PBEsol run on In₂Sn₂BiSb (space group P4̄m2) (remark: doubtful: the cell and its end members may not have kept one structure) finished: ΔE_mix vs. F4̄3m InSnBi and F4̄3m InSnSb = -1.047 meV per atom